r2SCAN+U, with Eu²⁺ and U = 5 eV gives EuMg(CO3)2 [Pmc2_1, #26] a lowest-lying empty 4f level position calculated with r2SCAN + Hubbard U of 13.5 eV and a highest filled 4f level in r2SCAN+U of 2.7 eV. r2SCAN+U, with Eu²⁺ and U = 5 eV predicts that SrEuSn2O6 [Cmmm, #65] has a lowest-lying empty 4f level position calculated with r2SCAN + Hubbard U of 12.4 eV and a highest filled 4f level in r2SCAN+U of 2.1 eV. r2SCAN+U, with Eu²⁺ and U = 5 eV predicts that Ca3EuN2I2 [Pm, #6] has a lowest-lying empty 4f level position calculated with r2SCAN + Hubbard U of 10.9 eV and a highest filled 4f level in r2SCAN+U of 0.5 eV. r2SCAN+U, with Eu²⁺ and U = 5 eV gives EuHfO3 [I4/mcm, #140] a lowest-lying empty 4f level position calculated with r2SCAN + Hubbard U of 12.8 eV and a highest filled 4f level in r2SCAN+U of 2.0 eV. r2SCAN+U, with Eu²⁺ and U = 5 eV predicts that Eu2ZnH4I2 [C2, #5] has a lowest-lying empty 4f level position calculated with r2SCAN + Hubbard U of 10.7 eV and a highest filled 4f level in r2SCAN+U of 0.4 eV. r2SCAN+U, with Eu²⁺ and U = 5 eV predicts that EuSO4 [Cmcm, #63] has a lowest-lying empty 4f level position calculated with r2SCAN + Hubbard U of 13.6 eV and a highest filled 4f level in r2SCAN+U of 2.7 eV. r2SCAN+U, with Eu²⁺ and U = 5 eV gives Eu2SeF2 [P-3m1] a lowest-lying empty 4f level position calculated with r2SCAN + Hubbard U of 11.3 eV and a highest filled 4f level in r2SCAN+U of 0.8 eV. r2SCAN+U, with Eu²⁺ and U = 5 eV predicts that EuSn(BO3)2 [R-3, #148] has a lowest-lying empty 4f level position calculated with r2SCAN + Hubbard U of 13.4 eV and a highest filled 4f level in r2SCAN+U of 2.7 eV. r2SCAN+U, with Eu²⁺ and U = 5 eV predicts that EuCuTeF [P4/nmm, #129] has a lowest-lying empty 4f level position calculated with r2SCAN + Hubbard U of 9.4 eV and a highest filled 4f level in r2SCAN+U of -1.3 eV. r2SCAN+U, with Eu²⁺ and U = 5 eV gives Eu2RhPd [Pmma, #51] a lowest-lying empty 4f level position calculated with r2SCAN + Hubbard U of 9.1 eV and a highest filled 4f level in r2SCAN+U of -1.1 eV. r2SCAN+U, with Eu²⁺ and U = 5 eV predicts that LiEuCl3 [Pnma, #62] has a lowest-lying empty 4f level position calculated with r2SCAN + Hubbard U of 12.2 eV and a highest filled 4f level in r2SCAN+U of 1.7 eV. r2SCAN+U, with Eu²⁺ and U = 5 eV gives Eu2H3Cl [P-3m1, #164] a lowest-lying empty 4f level position calculated with r2SCAN + Hubbard U of 8.4 eV and a highest filled 4f level in r2SCAN+U of -2.0 eV.